{"compound": "manganese thallium arsenide (MnTlAs)", "space_group": "P4/nmm, no. 129", "method": "r²SCAN+rVV10", "magnetic moment per atom [Bohr magnetons per atom]": 0.00}
{"compound": "BaScO2F", "space_group": "P4/mmm, no. 123", "method": "r2SCAN", "magnetic moment per atom [Bohr magnetons per atom]": 0.00}
{"compound": "copper palladium fluoride (CuPdF6)", "space_group": "P-1, no. 2", "method": "r2SCAN", "magnetic moment per atom [Bohr magnetons per atom]": 0.12}
{"compound": "WS2", "space_group": "P21/m", "method": "PBE", "magnetic moment per atom [Bohr magnetons per atom]": 0.00}